[HSE06@PBE] (11-20) GeSnSSe surface (space group R3m, rhombohedral), 6.0 Å slab: calculated smallest direct gap = 1.750 eV
[DFT (PBE)] Mo3S4Se2, point defect Cl_S (site 3 of 4) in a sheet, sublattice concentration 1/12: total spin magnetic moment of the cell = 1 μB, maximum local spin moment = 0.465 μB
[optB88-vdW] Pd (palladium), slab model of the (110) surface, about 8 Å thick, with copper in place of the outermost palladium: WF = 5.03 eV
[DFT (r2SCAN)] ScSbSe2Te (space group R3m, rhombohedral), ultrathin sheet, 1L: average electron effective mass = 0.16 m_e